RPBE on r²SCAN geometries run on Al₂Au (Fm-3m), Na impurity, Δμi ≤ 0 and vacancy E_f ≥ 0 as the only bounds on the rich limits, no limits from other compounds (remark: the same calculation in r2SCAN missed its lab check) finished: equilibrium activation energy of diffusion by Al vacancies, from its most stable site (Au-rich) = 1.48 eV, equilibrium activation energy of diffusion by Al vacancies, from its most stable site (Al-rich) = 2.11 eV